DFT results

r²SCAN+rVV10 run on R-3m barium hexafluorosilicate (10-10)/R-3m SrZrN2(10-14) stack finished: W_sep = 0.418 J/m^2, shortest interatomic distance across the interface = 2.56 angstrom, interface dipole Δ = 0.0705 eV
r²SCAN+rVV10 run on P42/mnm ruthenium dioxide (100)/Pm-3m Sr3SnO(110) stack finished: W_sep = 2.01 J/m^2, shortest interatomic distance across the interface = 2.31 angstrom, contact potential difference Φ(RuO2) − Φ(Sr3SnO) = 3.91 eV
r²SCAN+rVV10 run on R-3m RbLaO2(10-14)/Pnma barium chloride (001) stack finished: W_sep = 0.652 J/m^2, shortest interatomic distance across the interface = 2.57 angstrom, interface dipole Δ = -1.15 eV
r²SCAN+rVV10 run on Fm-3m titanium nitride (100)/P-421m barium tritelluride (100) stack (remark: this method failed a lab check: work of separation) finished: W_sep = 0.770 J/m^2
r²SCAN+rVV10 run on Fm-3m germanium telluride (100)/Fm-3m sodium bromide (100) stack finished: W_sep = 0.374 J/m^2, shortest interatomic distance across the interface = 3.26 angstrom, interface dipole Δ = 0.385 eV
r²SCAN+rVV10 run on I41/amd scandium phosphate (100)/R-3m NaHoS2(0001) stack finished: W_sep = 0.320 J/m^2, shortest interatomic distance across the interface = 2.35 angstrom, interface dipole Δ = 0.530 eV
r²SCAN+rVV10 run on Pm-3m YPd3(111)/P63/mmc tungsten diselenide (0001) stack (remark: this method failed a lab check: work of separation) finished: W_sep = 1.12 J/m^2
r²SCAN+rVV10 run on Fm-3m Al(111) on Pbcm TlF(100) (remark: this method failed a lab check: work of separation) finished: W_sep = 0.374 J/m^2